RPBE gives GaSb [F-43m] (under [211] uniaxial tensile stress) a true tensile stress at 1% strain of 0.69 GPa, a true tensile stress at 2.5% strain of 1.72 GPa, a true tensile stress at 5% strain of 3.25 GPa, a true tensile stress at 7.5% strain of 4.61 GPa, a true tensile stress at 10% strain of 5.71 GPa and a true tensile stress at 12.5% strain of 6.54 GPa.
LAK ΔSCF on r2SCAN geometries gives a Ga atom (with a share of the trapped electrons; neighbours O at 1.81, 1.88 and 1.89 Å; nearest metal Zn at 2.70 Å; 3.35 Å from the defect) at interstitial H (charge -1; as a hydroxyl; nearest metals Zn at 2.2 Å, Zn at 2.4 Å, Zn at 2.5 Å, In at 3.0 Å and In at 3.1 Å) in In-Ga-Zn oxide (amorphous, 3:2:1 metal atomic ratio) (remark: not checked against measurements; a learned potential made the glass; the structure isn't a minimum in HSE06; it may ionize in a larger cell; metals trap two of the electrons, and in HSE06 such forms are almost never as stable as charge +1; without the cell's charged background, about 0.2 eV higher per unit of positive charge) a ΔBE(Ga 2p) relative to the Ga mean in the defect-free film of -0.53 eV.
r²SCAN gives the (Si_Hf + Va_O) complex in zircon-type HfSiO4 (charge state 0) (remark: such values missed their lab check) a ΔEB(O 1s) w.r.t. perfect bulk (initial-state approx., 1 atom, 1.7 Å from defect center) of 0.75 eV, an initial-state contribution to the O 1s XPS binding-energy shift from the pristine crystal, averaged over 2 atoms 2.0 Å from the defect centre of 0.74 eV, an initial-state contribution to the O 1s XPS binding-energy shift from the pristine crystal, averaged over 2 atoms 2.7 Å from the defect centre of -0.89 eV, a ΔEB(O 1s) w.r.t. perfect bulk (initial-state approx., 1 atom, 2.8 Å from defect center) of 0.98 eV, a ΔEB(O 1s) w.r.t. perfect bulk (initial-state approx., 1 atom, 2.9 Å from defect center) of 1.14 eV and an initial-state contribution to the O 1s XPS binding-energy shift from the pristine crystal, averaged over 2 atoms 3.3 Å from the defect centre of 0.03 eV.
r2SCAN on PBEsol geometries gives randomly placed Sb atoms on W sites in W [Im-3m] (3.0 per 100 lattice sites) a density of states at the Fermi level of 0.38 states/(eV atom).
PBEsol on HSE06 geometries gives the (Al_Hf + Sc_Hf) complex in ordered Hf0.5Zr0.5O2 [Pc] (polar orthorhombic phase, Hf and Zr in alternate (001) planes, charge -1, spin 1/2, about C1 symmetry, nucleus: Zr with 7 O at 2.02 to 2.33 Å, 2.33 Å from the atom with the most spin) (remark: this charge is never the stable one; the isotropic part lacks core polarization) an axial hyperfine parameter b of ⁹¹Zr (defined by A∥ = a + 2b) of -0.52 MHz.
r2SCAN+rVV10 gives S-substitutional Pt in freestanding ML 1T-SnS2 (remark: such values missed their lab check) a (0/+2) transition level above the valence band of 0.27 eV, a (0/+2) transition level below the conduction band of 1.68 eV and a position of the +2/0 defect transition level relative to E_vac of -6.84 eV.
r2SCAN+rVV10 gives the etch step (*Si)2(*SiBr)SiBr + Cl(g) → (*Si)2SiBrCl + *SiBr• (Cl• breaking the Si-Si dimer bond) on Si(100)-(2×1), with one Br on each dimer atom (1.18 nm² cell) (remark: not checked against measurements; without the halogen atom's spin-orbit coupling) an adsorption energy E_ads prior to reaction, with negative values for exothermic adsorption of -0.47 eV, a reaction energy relative to the separated reactants of -1.10 eV and an energy of reaction at the most stable site found, referenced to the separated reactants of -1.26 eV.
LAK on r2SCAN geometries gives an O atom (bonded to 3 Ga; 2.63 Å from the defect) at an O vacancy holding one H (charge -1; as H on metal; the missing O was bonded to 1 In and 2 Ga; nearest metals Ga at 1.8 Å, In at 2.1 Å, Ga at 2.1 Å, Ga at 3.4 Å and Ga at 3.6 Å) in non-crystalline In-Ga oxide of metal composition In:Ga = 1:5 (remark: such values missed their lab check; a learned potential made the glass; metals trap two of the electrons, and in HSE06 such forms are almost never as stable as charge +1) a ¹⁷O C_Q of 4.21 MHz.
rev-vdW-DF2 predicts that CH2C adsorbed on θ-CuAl2(101) (Al/Cu-terminated) (remark: the surface itself rearranges) has a net QTAIM charge on the adsorbate of -1.44 e, an adsorption-induced work function shift Δφ for a surface area of 1.41 nm² per adsorbate of -0.10 eV and a highest harmonic wavenumber of the adsorbate of 3028 1/cm.
HSE predicts that the (Sn_Ga + Va_Ga) complex in zinc-blende GaAs (net magnetization 1 μB (q = -1), 0 μB (q = -2)) has a (−2/−1) double acceptor level above the valence band of 0.50 eV and a (−2/−1) double acceptor level below the conduction band of 0.85 eV.
ωB97M-V/C-PCM//B3LYP-D4 gives the aqueous cleavage of the Si-N bond of SiF3-NHSiH3 (a cluster model of silicon nitride) by water (no further explicit waters, etchant at 1 mol/L, an alternative to the lowest path found, associative path) (remark: this method missed its lab check; ωB97M-V's Si-N barriers are far below those from measured etch rates) a free energy of activation ΔG_act (25 °C, max. rise from reactants or any prior minimum) of 104.1 kJ/mol.
ωB97M(2) with measured sublimation enthalpies predicts that the reaction Ir(MeCp)(chd)(g) + 41/3 O2(g) → Ir(s) + 12 CO2(g) + 25/6 H2(g) + 10/3 H2O(g) (chd: 1,3-cyclohexadiene) (remark: the same calculation in ωB97M-V missed its lab check) has a ΔHr at 298 K of -57.73 eV.
r2SCAN + T-matrix and Boltzmann transport predicts that the point defect As_In in ZnInGaO4 [R3m] (chemically ordered cell with 1 × 10²⁰ neutral defects per cm³, at 300 K within the relaxation time approximation) (remark: this method missed its lab check; the real, disordered material conducts heat much less well) has a phonon mean free path Λ corresponding to a normalized cumulative thermal conductivity of 50% of 210 nm.
HSE06-D3(BJ)//r2SCAN+rVV10 gives the reaction Hf* + 4 F* + 4 HBr(g) → Hf vacancy + HfBr4(g) + 4 HF(g) at a top Hf atom (originally bonded to 6 F) on amorphous-phase HfOF2 (1.39 nm² surface cell) (remark: r2SCAN+rVV10 missed its lab check on which materials etch; one site of one small amorphous model) an overall reaction energy per atom removed of 2.95 eV.
r²SCAN predicts that an O atom (bonded to 1 Ga and 3 Zn; 3.09 Å from the defect) at an O vacancy holding one H (charge +1; as H on metal; the missing O was bonded to 2 Ga and 1 Zn; nearest metals Ga at 1.8 Å, Ga at 1.9 Å, Zn at 2.6 Å, Zn at 2.9 Å and Ga at 3.3 Å) in non-crystalline Ga-Zn oxide of metal composition Ga:Zn = 1:1 (remark: such values missed their lab check; a learned potential made the glass) has a ¹⁷O C_Q of 2.09 MHz and an EFG asymmetry parameter η of 0.62.
RPBE gives SnO2 [P42/mnm] (rutile structure, uniaxial tensile stress along [001]) a true tensile stress at 1% strain of 2.61 GPa, a true tensile stress at 2.5% strain of 6.20 GPa, a true tensile stress at 5% strain of 11.4 GPa, a true tensile stress at 7.5% strain of 15.6 GPa, a true tensile stress at 10% strain of 19.0 GPa and a true tensile stress at 12.5% strain of 21.8 GPa.
harmonic transition-state theory on RPBE//rev-vdW-DF2 gives the reaction Ru(C6H6)(chd)* + O* → Ru(C6H6)* + cyclo[CH(O)CH2CH2CHCHCH]* on Ru(10-15) (chd: 1,3-cyclohexadiene) (remark: an adsorbate's ring lies on the surface, and has nearly left its metal; only an estimate, as no saddle converged) a log10 of the forward rate constant in site⁻¹ s⁻¹ at 200 °C and unit coverages of -5.8, a log10 of the forward rate constant in site⁻¹ s⁻¹ at 300 °C and unit coverages of -2.4 and a log10 of the forward rate constant in site⁻¹ s⁻¹ at 400 °C and unit coverages of 0.1.
RPBE//r2SCAN+rVV10 predicts that the removal of one surface atom as H2O(g) on HCl/Y2O3(111) (bixbyite phase, coverage 9.3 nm⁻², clean starting surface) (1.94 nm² surface cell) (remark: not checked against measurements; a rebuilt layer, which a real surface needn't reach; an upper bound) has an E_removal (easiest site found, any ligands from the surface) of 0.41 eV.
r2SCAN-D4//ωB97X-D3(BJ) gives the gas-phase ligand exchange Ni(Me-amd)2 + SiH2Cl2 → Ni(Me-amd)Cl + SiH2ClN(C(CH3)(NCH3))(CH3) (Me-amd: N,N'-dimethylacetamidinate) (remark: not checked against measurements) a relative enthalpy of the triplet transition state for step 2 of 2 at 298 K (separated reactants = 0) of 1.0 kJ/mol.
ωB97M-V//ωB97X-D3(BJ) predicts that gaseous WCl5(OSiMe3) (name: pentachloro(trimethylsiloxo)tungsten) (remark: the ion is at best metastable) has an energy change on structural relaxation of the cation after vertical ionization of -1.10 eV.
LDA on r2SCAN+rVV10 geometries predicts that an orthorhombic (Pca2_1) Hf0.5Zr0.5O2(001) ferroelectric capacitor with Mo(110) electrodes at zero bias (8 cation planes thick, ordered alloy, bcc Mo strained to fit the film, single domain, polarization counted from cubic fluorite, with In in place of all the outermost cations and 1/2 O removed for each outermost cation at its top interface, polarized away from the top interface) (remark: the same calculation in HSE06 missed its lab check; an interface reacted) has a φBn at the interface where P points from the electrode into the film of 2.89 eV, an n-type Schottky barrier with polarisation pointing towards the interface of 1.12 eV, a p-type Schottky barrier with polarisation pointing away from the interface of 0.98 eV and a hole Schottky barrier height with polarization pointing toward the interface of 2.75 eV.
ωB97X-D3(BJ) gives the saddle point for the gas-phase Mo(OH)F5 + H2O → Mo(OH)2F4 + HF protonolysis reaction (singlet reaction channel) a breaking Mo–F bond length of 2.23 Å, a Mayer bond order for the Mo-F bond being cleaved of 0.45, a breaking H–O bond length of 1.26 Å, a Mayer bond order for the H-O bond being cleaved of 0.38, an interatomic distance R(Mo-O) of the incipient bond of 2.05 Å and a Mayer bond order of the developing molybdenum–oxygen bond of 0.79.
r2SCAN+rVV10 predicts that a C atom (in C5O5W; bonded to O and W; C-O 1.14 Å, C-W 2.05 Å; one of 4 alike) of the adsorbed product of the step W(CO)6 → W(CO)5* + CO on α-cristobalite SiO2(101) slab with single (Q3) silanols at a coverage of 4.9 nm⁻² (coverage 0.61 × 10¹⁴ cm⁻²) (remark: the product may have lower forms) has a vertical offset Δz from the highest non-H atom of the pre-adsorption surface of 2.4 Å.
binary-encounter-Bethe (BEB) theory on G0W0 levels//ωB97X-D3(BJ) predicts that gaseous Bi(SiH3) (name: (silyl)bismuth) (remark: this method missed its lab check) has a peak electron-impact TICS of 10.6 Å².